| formula | space group | system | theory | remark | result |
|---|---|---|---|---|---|
| Si–Ge oxidation reaction between HO₂⁻ and the SiF₃–GeH₃ molecular cluster model of SiGe in aqueous solution | - | alternative path (not the lowest found) via multi-step oxidation, 3 extra explicit waters, 1 M etchant | r²SCAN-D4/SMD//B3LYP-D4 | this method missed its lab check; rough, as a constrained structure stands in for a saddle; ωB97M-V's barriers for Ge and SiGe are far above those from measured etch rates | Gibbs energy barrier at 25 °C (largest rise from the reactants or any minimum reached first) 18.6 kJ/mol |
| WCl₄(AsH₃) + Cl⁺ + 2e⁻ channel in the electron ionization of gas-phase WCl₅(AsH₃) | - | - | B2GP-PLYP-D3(BJ)//ωB97X-D3(BJ) | not checked against measurements | thermochemical threshold energy at 0 K 15.66 eV |
| AlMe3 adsorbed on hydroxylated α-Al2O3(1-102), with 4.1 terminal OH and 4.1 bridging OH per nm² | - | adsorbed without dissociation, 0.82/nm² | RPBE-D3//r²SCAN+rVV10 | not checked against measurements; at best metastable, as a reacted form is lower in r2SCAN+rVV10 | adsorption energy (against half a free Al2Me6 molecule) -1.17 eV |
| HfSiO4 | I41/amd | vacancy of Hf next to interstitial H, charge -1, C1 symmetry | HSE06 at r²SCAN's lattice | further local modes may be missing | bond length H-O (at the defect) 0.974 Å; distance H···O (to the nearest acceptor that the defect's H faces) 2.1 Å; bond length O-O (at the defect) 1.448 Å |
| the gas-phase dissociative electron attachment e⁻ + ZrCl3Br → ZrCl3 + Br⁻ | - | - | CCSD(T)//ωB97X-D3(BJ) | not checked against measurements | thermochemical threshold energy at 0 K 0.94 eV |
| bare Ru(0001) | - | HfCl4 adsorbed on a full inhibitor layer of acetylacetone (enol) (bound by Hacac → C5H7O2* + ½ H2; 2.5 per nm²), less one molecule per cell,, 1.57 nm² cell, gas at 10 Pa | transition-state theory on r²SCAN+rVV10 | not checked against measurements; with estimated vibrations | log10 of the equilibrium fractional coverage by the intact molecule, ignoring reactions (250 °C) 0.0 |
| InGaZnO₄ with an amorphous structure | - | Ga atom (neighbours O at 1.80, 1.86 and 1.87 Å; H at 1.60 Å; nearest metal In at 2.95 Å; 1.6 Å from the defect) at interstitial H (charge -1; as H on metal; nearest metals Ga at 1.6 Å, Zn at 1.8 Å, Zn at 2.9 Å, Zn at 3.2 Å and Zn at 3.3 Å) | DFT-r2SCAN | not checked against measurements; a learned potential made the glass; the structure isn't a minimum in HSE06; usually not the lowest form at this charge; without the cell's charged background, about 0.2 eV higher per unit of positive charge; with the core hole its sign may differ | initial-state Ga 1s binding-energy shift (relative to its element's mean in the defect-free film) 0.17 eV; initial-state Ga 1s binding-energy shift (relative to the same atom without the defect) 0.23 eV |
| gaseous LuMe3 | - | name: trimethyllutetium | ωB97M-V//ωB97X-D3(BJ) | - | C 2p share of the orbital emptied by vertical ionization 79 %; C 2s share of the orbital emptied by vertical ionization 6 %; Lu 5d share of the orbital emptied by vertical ionization 5 %; share of the orbital emptied by vertical ionization that lies outside the free atoms' occupied shells 5 %; root-mean-square radius of the orbital emptied by vertical ionization 2.0 Å |
| amorphous InGaZnO_x (In/Ga/Zn molar ratio 2/1/2) | - | O atom (neighbours In at 2.13 Å (which has 5 O), In at 2.20 Å (6 O), In at 2.22 Å (5 O), In at 2.52 Å (6 O); 2.34 Å from the defect) at an O vacancy (charge +2; the missing O was bonded to 3 In and 1 Zn; nearest metals In at 2.1 Å, Zn at 2.1 Å, In at 2.3 Å, In at 2.7 Å and In at 3.3 Å), broadening = 1 eV, energy calibrated to expt. ZnO peak | r²SCAN with half a core hole | such values missed their lab check; a learned potential made the glass | onset of the O K-edge absorption (where the cross-section reaches 0.25 Mb) 530.70 eV; centroid of the O K-edge absorption (over 528 to 548 eV) 538.21 eV; peak energy of the O K-edge absorption (1st of 4 peaks) 532.7 eV; peak energy of the O K-edge absorption (2nd of 4 peaks) 535.5 eV; peak energy of the O K-edge absorption (3rd of 4 peaks) 538.5 eV; peak energy of the O K-edge absorption (4th of 4 peaks) 542.6 eV |
| gas-phase ion-pair formation e⁻ + SiPhCl3 → SiPhCl2⁺ + Cl⁻ + e⁻ | - | - | r²SCAN-D4//ωB97X-D3(BJ) | not checked against measurements | thermochemical threshold energy at 0 K 7.89 eV |
| bare anatase TiO₂(001) surface | - | etch step CH3F(g) → CH3 (on 1 O) + F (on 1 Ti) (CH3F breaking its C-F bond), A = 1.28 nm² per surface cell | HSE06-D3(BJ)//r²SCAN+rVV10 | not checked against measurements; a higher saddle may lie on the way; the saddle covers only a later part of the step | activation barrier (from the adsorbed state) 1.41 eV; transition-state energy (relative to the separated reactants) 0.66 eV |
| HfZrO₄ | No. 7 | Ge substitutional on Hf (Ge_Hf), polar orthorhombic phase, Hf and Zr in alternate (001) planes, charge -1, spin 1/2, about C1 symmetry, nucleus: Hf with 7 O at 2.07 to 2.26 Å, 3.49 Å from the atom with the most spin | PBEsol on HSE06 geometries | this charge is never the stable one | net spin on the atom (in its Voronoi cell) 0.009 electrons |
| cyclo[CH2CH2CH2CH2CH] adsorbed on Si-terminated TaSi2(10-12) | - | - | optB88-vdW//rev-vdW-DF2 | the same calculation in rev-vdW-DF2 missed its lab check | formation energy (against CH4(g) and H2(g)) 3.17 eV |
| amorphous InGaZnO_x (In/Ga/Zn molar ratio 2/3/1) | - | In atom (neighbours O at 2.08, 2.20, 2.25, 2.32, 2.33 and 2.34 Å; nearest metal Ga at 3.04 Å; 4.57 Å from the defect) at an O vacancy (charge +1; the missing O was bonded to 2 In and 2 Ga; nearest metals Ga at 1.9 Å, In at 2.3 Å, Ga at 2.5 Å, In at 2.8 Å and In at 3.6 Å) | DFT-r2SCAN | a learned potential made the glass; it may ionize in a larger cell; this form is never the stable one in HSE06 | net s spin on the atom (in its PAW sphere) 0.002 electrons; net p spin on the atom (in its PAW sphere) 0.001 electrons; net d spin on the atom (in its PAW sphere) 0.000 electrons |
| gas-phase dissociation Hf(NH2)2(NMe2) → Hf(NH2)2 + NMe2 | - | - | CCSD(T)//ωB97X-D3(BJ) | not checked against measurements; the spin-orbit correction may lower a closed shell slightly too much | bond dissociation energy at 0 K 3.73 eV |
| the gas-phase dissociative electron attachment e⁻ + SbH2(SiMe3) → SbH2⁻ + SiMe3 | - | - | PBE0-D3(BJ)//ωB97X-D3(BJ) | not checked against measurements | thermochemical threshold energy at 0 K 1.29 eV |
| an interstitial O2 molecule in amorphous Ga-Zn oxide (Ga:Zn = 1:5) | - | mean over sites beside voids | DFT-HSE06 | a learned potential made the glass; not checked against measurements, and a related check on crystals missed | transition level below conduction band (0/-2) 0.86 eV; transition level below conduction band (0/-1) 0.97 eV; transition level below conduction band (-1/-2) 0.69 eV |
| In₃AlAs₄ | No. 215 | interstitial Na atom (Naᵢ), ordered compound, μ_i set to the pure elements | r²SCAN+rVV10 with HSE06 band edges | a lower state may be missing; not checked against measurements | formation energy with Fermi level in mid gap -0.34 eV; most stable charge with Fermi level in mid gap 1 e |
| interstitial N at the asymmetric 52.2° grain boundary (3 -4 0)/(2 -11 10) (Σ75) in bcc Mo | - | site ranked 1 of 147 from the most stable by a learned potential, 0.67 solute atoms per nm² | DFT-r2SCAN | - | shortest N-Mo distance 2.09 Å; Bader charge of the N solute -1.55 e; Voronoi volume of the N solute 9.9 Å³ |
| bare TiN(100) slab | - | bis(cyclopentadienyl)dihydridomolybdenum adsorbed on a full inhibitor layer of acetic acid (bound by AcOH → C2H3O2* + ½ H2; 5.6 per nm²), less one molecule per cell,, slab cell with a surface area of 1.78 nm² | r²SCAN+rVV10 | - | shortest distance from the molecule's C to the surface's Ti 3.15 Å; height of the precursor's Mo above the undisturbed layer's top heavy atom 1.0 Å; net Bader charge of the adsorbed molecule 0.01 e |
| Sn:Hf₀.₅Zr₀.₅O₂ in the antipolar Pbca phase, 37.5 cation% Sn | - | zero pressure, one Sn₁₂Hf₁₀Zr₁₀O₆₄ SQS | r²SCAN+rVV10 | - | mean Bader charge of Sn 2.60 e; mean Bader charge of Hf 2.73 e; mean Bader charge of Zr 2.69 e; mean Bader charge of O -1.33 e |
| the gas-phase reaction [NiBr2]2 → 2 NiBr2 | - | - | a collision-limit estimate on r²SCAN-D4//PBE0-D3(BJ) | not checked against measurements; a ground state's spin is unsure | log10 of an upper bound on the high-pressure rate constant in s⁻¹ (200 °C) 3.3; log10 of an upper bound on the high-pressure rate constant in s⁻¹ (300 °C) 5.7; log10 of an upper bound on the high-pressure rate constant in s⁻¹ (400 °C) 7.4 |
| bare monoclinic HfO2(-111) | - | band of the rock of CH3 bonded to N (the 2nd highest in wavenumber of 3 such; 3 modes per cell) at the reacting site after the step SiMe3(NMe2) → SiMe3* + NMe2*, 1.3 nm² cell | DFT-PBEsol | such values missed their lab check in r2SCAN+rVV10; the product may have lower forms | harmonic wavenumber (intensity-weighted mean) 1097 cm-1 |
| Si substituting for Co at the coincidence interface of B20 CoSi(001) with Ru(0001) | - | most stable site, one antisite atom per 0.96 nm², matched at 5:15 surface cells, rotated by 11.6°, Ru strained by 2.5% and -1.4% | DFT-r2SCAN | an idealized interface, with no sites tried inside the Ru; the host has moments that may be an artifact; the interface was relaxed in a higher electronic state | shortest Si-Co distance from the antisite atom 2.24 Å; shortest Si-Ru distance from the antisite atom 2.27 Å; shortest Si-Si distance from the antisite atom 2.33 Å; Bader charge of the Si antisite atom 0.56 e; Voronoi volume of the Si antisite atom 11.3 Å³ |